| Compound | System | Functional | Remark | Relative energy (Ga site in bulk-like GaAs vs. main interface site) [eV] | Energy at the Ga site in the sixth atomic layer of GaAs relative to the main interface site [eV] | Impurity energy on the Ga sublattice in the fourth atomic plane of GaAs, referenced to the principal interfacial site [eV] | Energy difference ΔE (Ga site in the 2nd GaAs atomic plane minus main interfacial site) [eV] |
|---|---|---|---|---|---|---|---|
| NiAl(001)/GaAs(001) heterojunction with Zn replacing Ga at the interface | 1.56×10¹⁴ per cm² | DFT (r2SCAN) | a nearly equal site gives another shift; a lone dopant may differ; an idealized interface; this method failed its lab check on Si and Ge | 0.61 | 0.47 | 0.32 | 0.00 |